Crystal & Symmetry & Case & Theory & Remark & Mean electron effective mass [electron masses] & experiment \\
\hline
Ga4TeSeS2 & P3m1 & +1.6% biaxial strain in the (0001) plane, other dimensions held & vdW-DF2 & doubtful: the gap is so narrow that the bands may be inverted & 0.10 & - \\
Mg3Zn2S3Se2 & R3m & - & revTPSS & - & 0.18 & - \\
InB$_{5}$N$_{3}$P$_{3}$ & Amm2, no. 38 & - & DFT (LDA) & - & 0.10 & - \\
zirconium titanate (ZrTiO$_{4}$) & Cmmm, no. 65 & +2% biaxial strain in the (001) plane, other dimensions held & DFT-PBE & doubtful & 0.96 & - \\
cubic perovskite lead metastannate & - & - & DFT-r2SCAN & - & 0.27 & - \\
CuInI$_{3}$Br & Cm, no. 8 & - & PBE+D3(BJ) & doubtful: the gap is so narrow that the bands may be inverted & 0.68 & - \\
Ge$_{2}$SiN$_{4}$ & Cc, no. 9 & - & optB88-vdW & - & 0.31 & - \\
SnCd$_{3}$Zn$_{4}$O$_{8}$ & Cm, no. 8 & - & RPBE & - & 0.76 & - \\
HfZrS$_{4}$ & - & sheet, +1.6% uniaxial strain along a shortest lattice vector & DFT-PBEsol & - & 0.39 & - \\
SnGeO$_{4}$ & Pnc2, no. 30 & +1.5% biaxial strain in the (001) plane & DFT-PBEsol & - & 0.17 & - \\
lead(II) sulfide (PbS) & Fm-3m, no. 225 & on the lattice of BaS & DFT-r2SCAN & - & 0.22 & unstrained PbS (halite, Fm-3m): electron mass = 0.16 m_e \\
Cd$_{3}$ZnBr$_{8}$ & - & sheet & DFT (LDA) & - & 0.32 & - \\
4H-silicon carbide & P6$_{3}$mc, no. 186 & +1.6% biaxial strain in the (11-20) plane & TPSS & - & 0.35 & unstrained SiC (4H, P63mc): electron mass = 0.36 m_e (300 K) \\
InAlPAs & Pmm2, no. 25 & +2% uniaxial strain along [100], other dimensions held & MS2 & doubtful & 0.14 & - \\
Al$_{2}$PAs & R3m, no. 160 & - & DFT (LDA) & - & 0.32 & - \\
Zr$_{3}$Hf$_{2}$O$_{10}$ & C2/m, no. 12 & - & DFT (LDA) & - & 0.81 & - \\
Ga$_{4}$B$_{3}$P$_{7}$ & Cm, no. 8 & +3% uniaxial strain along [001] & DFT-PBE & - & 0.33 & - \\
SnHfSiO6 & P2 & - & DFT-PBE & - & 0.76 & - \\
IGZO (InGaZnO$_{4}$) & R3m, no. 160 & +2% biaxial strain in the (0001) plane & DFT-PBEsol & - & 0.18 & unstrained InGaZnO4 (amorphous): electron mass = 0.34 m_e \\
molybdomenite (lead selenite) & - & +0.5% uniaxial strain along [100] & rev-vdW-DF2 & - & 0.49 & - \\
KLaSn$_{2}$O$_{6}$ & P4/mmm, no. 123 & - & DFT (LDA) & - & 0.23 & - \\
PbGeSi4N8 & F-43m & - & GFN1-xTB (tight binding) & - & 0.37 & - \\
Ba$_{3}$SrTe$_{4}$ & Pm-3m, no. 221 & +2% uniaxial strain along [110], other dimensions held & DFT (LDA) & - & 0.29 & - \\
InAl$_{2}$N$_{3}$ & Cmc2$_{1}$, no. 36 & +2% biaxial strain in the (001) plane & GLLB-SC & - & 0.28 & - \\
γ-TaNO & - & - & DFT-PBE & - & 1.13 & - \\
Zn$_{3}$GeO$_{4}$ & R3m, no. 160 & - & rev-vdW-DF2 & doubtful: the gap is so narrow that the bands may be inverted & 0.17 & - \\
Ba$_{2}$ZrSnO$_{6}$ & P4/mmm, no. 123 & - & DFT-PBE & - & 0.31 & - \\
K$_{3}$RbSeTe$_{4}$ & Imm2, no. 44 & - & PBEsol+D3 & doubtful & 0.99 & - \\
potassium hexabromoselenate (K$_{2}$SeBr$_{6}$) & Fm-3m, no. 225 & +2% uniaxial strain along [110] & r²SCAN+D3(BJ) & doubtful & 0.29 & - \\
LaY$_{2}$ScO$_{6}$ & P3m1, no. 156 & - & DFT-PBEsol & - & 1.32 & - \\
Cd$_{3}$SeTe$_{2}$ & Imm2, no. 44 & +0.75% biaxial strain in the (010) plane & DFT-r2SCAN & - & 0.09 & - \\
YSc2In2N5 & Immm & - & DFT-PBEsol & doubtful & 0.64 & - \\